First-principles data

formula; space group; system; method; remark; result
HfScMn4Al8; P4/mmm, no. 123; -; rVV10; -; compression modulus 116 GPa
SrTiSi2O7; Cmcm; Sb substituting for Si, 1 in 8; hybrid DFT (HSE06); -; energy of substitution 6.9 eV
ScPtGe; Pnma, no. 62; -; DFT (PBEsol); -; electronic density of states near the Fermi level (within about 0.4 eV) 0.431 states/eV per atom
Cs2BaSn2Te4; C2/m, no. 12; -; TPSSh; -; "theoretical largest spacing between adjacent energy levels near the Fermi level 1.185 eV; theoretical energy separation between the highest filled and lowest empty states 1.185 eV"
barium zinc oxysulfide (BaZnOS); Pca2_1, no. 29; (100) surface plane, t_film = 12.5 Å; hybrid DFT (HSE06); -; conduction band minimum below the vacuum level 1.7 eV
Y2PdGa7; C222, no. 21; -; DFT (PBEsol); doubtful: it relaxed to a cell whose proportions differ from the given one's by over 8%; electronic density of states near the Fermi level (within about 0.4 eV) 0.315 states/eV per atom
V2IrC; P6_3/mmc, no. 194; -; DFT (PBEsol); -; wavenumber of the lowest-lying optical phonon at the Brillouin zone centre (negative if imaginary) 74.74 cm^-1
In4Ga2Te3Se3; Cm, no. 8; -; r2SCAN+D3(BJ); -; "lattice constant a 20.79 angstrom; lattice parameter b 4.082 angstrom; unit cell dimension c 9.747 angstrom"
Co4Pt3Pd2Ni(110) surface; P4/mmm, no. 123; t_film = 3.8 Å; DFT (r2SCAN); -; net spin moment 1.2 Bohr magnetons per atom
AgNCO; R3m, no. 160; neutral hydrogen interstitial (H_i), simulation box of 32 atoms; DFT (r2SCAN); -; "net spin magnetization integrated over the cell 1 Bohr magnetons; maximum spin magnetic moment on a single atom 0.298 Bohr magnetons"
Ag6InAl; R-3; (11-20) surface, 11.5 Å film; SOGGA; doubtful: it includes the strain energy of another functional's geometry; E_surf 1.0 J m⁻²
FrAuCl3; I4/mmm, no. 139; tellurium at the chlorine position (TeCl) (site 1 of 2), 1/24 substitution; DFT (PBEsol); doubtful; energy of substitution 2.5 eV
Ta3Ru; Pm-3n, no. 223; manganese at the ruthenium position (MnRu), 1/8 substitution; hybrid DFT (HSE06); -; energy of substitution 3.4 eV
Ba3Sr3ZrO8; C2/m, no. 12; -; SOGGA11; -; compression modulus 67 GPa
SnTeS4; P2/m, no. 10; freestanding sheet, 2-layer; optPBE-vdW; -; conduction band minimum below the vacuum level 5.3 eV
Ta3Nb3Pt2; R32; (10-10) surface, 6.3 Å film; HSE03; doubtful: it includes the strain energy of another functional's geometry; E_surf 2.7 J m⁻²
PdNi(11-20) surface; P3m1, no. 156; t_film = 7.9 Å; DFT (r2SCAN); -; electron work function 4.5 eV
Mg3In2Sn3; P-1; Bi substituting for Sn (next to 4 In, 6 Mg and 2 Sn), 1 in 12; PET-OMAD-S (machine-learned potential); -; energy of substitution 0.0 eV
beta-thulium disilicate; -; -; DFT (PBEsol); not the ground state; min. internuclear distance 1.634 angstrom
Sc4ZrRh5; P4/mmm; -; hybrid DFT (HSE06); doubtful; electronic density of states near the Fermi level (within about 0.2 eV) 0.376 states/eV per atom
Ti5Ir3; P6_3/mcm, no. 193; neutral nitrogen interstitial (N_i), supercell size: 32 atoms, reference: pure elements; vdW-DF3-opt1; doubtful: it includes the strain energy of another functional's geometry; energy of formation -3.9 eV
Nb3W4Mo; P4mm; (110) surface, 9.0 Å film; DFT (PBEsol); -; electronic density of states near the Fermi level (within about 0.2 eV) 0.818 states/eV per atom
Ba4CuAgAu8Sb6; I-42m, no. 121; -; DFT (PBEsol); -; energy relative to the composition-weighted average of Ba2AgAu4Sb3 and Ba2CuAu4Sb3 in their P-4m2 forms -2.624 meV per atom
D03 Fe3Ge; -; cadmium at the iron position (CdFe) (next to 8 Fe), 1/24 substitution; SevenNet-0 (machine-learned potential); -; energy of substitution 1.9 eV
Mg2GeO4; R-3; -; DFT (PBEsol); -; electron band mass 0.39 m_0
VSn2PtS7Te; Cm, no. 8; -; hybrid DFT (HSE06); -; maximum spin magnetic moment on a single atom 1.836 Bohr magnetons
VPt3S2Se6; Pm, no. 6; -; rVV10; -; "lattice constant a 5.328 angstrom; lattice parameter b 3.705 angstrom; unit cell dimension c 12.86 angstrom; ρ_calc 7.684 g cm⁻³; average nearest-neighbor distance 2.496 angstrom; lattice angle β of the conventional cell 90.36 °"
TiMoAl4; -; (001) film, about 12 Å thick ({001} on the underlying tetragonal axes); DFT (PBEsol); -; electron work function 4.3 eV
Ta4AuC2As; P-6m2, no. 187; -; DFT (r2SCAN); -; electronic density of states near the Fermi level (within about 0.2 eV) 0.297 states/eV per atom
Ba2Pb(001) surface; Pnma, no. 62; t_film = 21.2 Å; DFT (PBEsol); -; electron work function 2.8 eV
Ti3Co2Li3; P-62m, no. 189; -; PBEsol+DMFT; -; "largest long-lived d-shell local moment in the paramagnetic state 0.187 Bohr magnetons; maximum instantaneous local moment of a d shell 1.676 Bohr magnetons; quasiparticle mass enhancement 1.237"
Ti6CuZn; P4/mmm; -; r2SCAN+SOC; -; electronic density of states near the Fermi level (within about 0.4 eV) 1.260 states/eV per atom